Ga3PAs2, (010) slab, thickness ≈ 10 Å, indexed as {10-10} in the underlying hexagonal cell / optB86b-vdW / valence band maximum below the vacuum level 5.01 eV
ZnGePAs [Cc] / MACE-MPA-0 (machine-learned potential) / atomic volume 21.9 Å³ per atom
TiVInC [P63mc], neutral In vacancy, 32-atom cell, from the pure elements / r2SCAN meta-GGA (remark: doubtful: the cells may be in different spin or electronic states, so their differences needn't come from the stated change) / formation enthalpy 1.96 eV
In2Ca2LiNaF12 [P3] / DFT (PBEsol) / ΔH_mix relative to NaCaInF6 (P3) and LiCaInF6 (P3) 2.799 meV per atom
Al12Sr [C2/m], Zn substituting for Al (site 3 of 3), 1 out of 24 / DFT (PBEsol) / density of electronic states g(E) within roughly 0.4 eV on either side of the Fermi level 0.417 states/eV per atom
Al4CuTi5(101) slab [P4/mmm], 11.1 Å thick film / DFT-LDA / density of electronic states g(E) within roughly 0.2 eV on either side of the Fermi level 0.988 states/eV per atom
VZrCN [R-3m] / HSE06 hybrid DFT / density of electronic states g(E) within roughly 0.4 eV on either side of the Fermi level 0.343 states/eV per atom
Y2SrF8 [C2], S substituting for F (site 3 of 4), 1 out of 24 / r2SCAN+D3(BJ) / calculated largest gap near EF 3.407 eV / calculated energy gap between occupied and unoccupied states 1.848 eV
WTiO5 [Pmm2], Nb substituting for W, x_Nb = 25% / r2SCAN meta-GGA / calculated largest gap near EF 1.034 eV / calculated energy gap between occupied and unoccupied states 0.000 eV
TlCdSb, (010) film, about 10 Å thick, with Hg for the outermost Tl / DFT (PBEsol) / nearest-neighbor distance averaged over all atoms 2.912 Å / geometric thickness (center to center of the outermost atoms) 7.685 Å / distance from a substituted site to the nearest host atom in the film 3.010 Å
CoMgAs(010) slab [Pnma], 3.9 Å thick film / HISS (remark: doubtful) / calculated Eg^dir 0.659 eV
Rh3Nb2Ta [P4/mmm], neutral interstitial O atom, calculated in a cell of 24 atoms / r2SCAN meta-GGA / greatest distance moved by any host atom 0.188 Å